In6N3PAs2 (Cm), P(N) (q = 0) (site 1 of 3), supercell size: 36 atoms / PBEsol / computed gap between filled and empty levels: 0.000 eV
In8Sn3 (C2/m), (100)-oriented surface, t_film = 10.2 Å / GAM / density of states within about 0.2 eV of the Fermi level: 0.455 states/eV per atom
CdI2-type SiS2, Re(Si), substituted fraction x = 1/24 / mBEEF / net spin moment of the cell: 3.002 μB / largest spin moment on one atom: 2.198 μB
Ca5Ge3 (I4/mcm), Sb(Ge) (8-fold site), substituted fraction x = 1/12 / MS-PBEl / density of states within about 0.4 eV of the Fermi level: 0.306 states/eV per atom
SrNiCuSi (P-6m2), O(i) (q = 0), supercell size: 32 atoms / MS-PBEl / density of states within about 0.4 eV of the Fermi level: 0.430 states/eV per atom
L21 FeCo2Ga, Si(Ga), substituted fraction x = 1/8 / PBEsol+DMFT / largest lasting moment of a d shell in the paramagnet: 2.593 μB / largest instantaneous moment of a d shell: 2.792 μB
6H-BaRuO3 (P63/mmc), S substituting for O (site 2 of 2), 1 in 18 / r2SCAN / density of states within about 0.4 eV of the Fermi level: 0.656 states/eV per atom
TiW8 (I4/mmm) / r2SCAN / density of states within about 0.2 eV of the Fermi level: 0.320 states/eV per atom